First-principles data

r2SCAN+rVV10 predicts that orthorhombic ScAlSe3 (No. 40) has a mean Bader basin volume (Sc) of 10.8 Å³, a mean Bader basin volume (Al) of 6.3 Å³ and a mean Bader basin volume (Se) of 36.8 Å³.
r2SCAN+rVV10 predicts that trigonal Pb2EuS3 (No. 164) has a mean Bader basin volume (Pb) of 24.6 Å³, a mean Bader basin volume (Eu) of 19.8 Å³ and a mean Bader basin volume (S) of 29.2 Å³.
DFT-r2SCAN predicts that hexagonal LaRh2Al3 (No. 191) has a mean Bader basin volume (La) of 21.8 Å³, a mean Bader basin volume (Rh) of 27.0 Å³ and a mean Bader basin volume (Al) of 10.8 Å³.
DFT-r2SCAN gives trigonal KTlMo2O8 (No. 164) a mean Bader basin volume (K) of 20.0 Å³, a mean Bader basin volume (Tl) of 15.3 Å³, a mean Bader basin volume (Mo) of 11.4 Å³ and a mean Bader basin volume (O) of 18.9 Å³.
DFT-r2SCAN predicts that rhombohedral CaBiO3 (No. 146) has a mean Bader basin volume (Ca) of 12.2 Å³, a mean Bader basin volume (Bi) of 15.9 Å³ and a mean Bader basin volume (O) of 15.4 Å³.
r2SCAN+rVV10 gives orthorhombic CdIn2Br4 (No. 55) a mean Bader basin volume (Cd) of 17.0 Å³, a mean Bader basin volume (In) of 32.5 Å³ and a mean Bader basin volume (Br) of 34.4 Å³.
r2SCAN+rVV10 gives monoclinic Li3Pb2PaSe6 (No. 12) a mean Bader basin volume (Li) of 4.2 Å³, a mean Bader basin volume (Pb) of 24.7 Å³, a mean Bader basin volume (Pa) of 20.0 Å³ and a mean Bader basin volume (Se) of 35.5 Å³.
DFT-r2SCAN predicts that tetragonal NbBO4 (No. 82) has a mean Bader basin volume (Nb) of 11.9 Å³, a mean Bader basin volume (B) of 1.1 Å³ and a mean Bader basin volume (O) of 18.0 Å³.
DFT-r2SCAN gives tetragonal PdAg2Zn3 (No. 123) a mean Bader basin volume (Pd) of 17.0 Å³, a mean Bader basin volume (Ag) of 17.8 Å³ and a mean Bader basin volume (Zn) of 12.5 Å³.
DFT-r2SCAN gives tetragonal SmCo4B4 (No. 86) a mean Bader basin volume (Sm) of 15.9 Å³, a mean Bader basin volume (Co) of 10.5 Å³ and a mean Bader basin volume (B) of 8.5 Å³.
DFT-r2SCAN predicts that trigonal CaMgSnF6 (No. 149) has a mean Bader basin volume (Ca) of 11.8 Å³, a mean Bader basin volume (Mg) of 4.5 Å³, a mean Bader basin volume (Sn) of 20.6 Å³ and a mean Bader basin volume (F) of 16.3 Å³.
r2SCAN+rVV10 predicts that tetragonal Ag2(NH3)4SO4 (No. 114) has a mean Bader basin volume (Ag) of 25.3 Å³, a mean Bader basin volume (O) of 16.1 Å³, a mean Bader basin volume (N) of 15.9 Å³, a mean Bader basin volume (H) of 2.9 Å³ and a mean Bader basin volume (S) of 3.7 Å³.
DFT-r2SCAN predicts that orthorhombic Ta2MoSi6 (No. 21) has a mean Bader basin volume (Ta) of 13.6 Å³, a mean Bader basin volume (Mo) of 14.7 Å³ and a mean Bader basin volume (Si) of 14.1 Å³.
r2SCAN+rVV10 gives tetragonal Na4UTe5 (No. 87) a mean Bader basin volume (Na) of 10.0 Å³, a mean Bader basin volume (U) of 22.1 Å³ and a mean Bader basin volume (Te) of 50.3 Å³.
DFT-r2SCAN gives orthorhombic RuSe2 (No. 58) a mean Bader basin volume (Ru) of 15.4 Å³ and a mean Bader basin volume (Se) of 19.9 Å³.
r2SCAN+rVV10 predicts that orthorhombic Cs3TaSe4 (No. 62) has a mean Bader basin volume (Cs) of 39.5 Å³, a mean Bader basin volume (Ta) of 16.1 Å³ and a mean Bader basin volume (Se) of 43.5 Å³.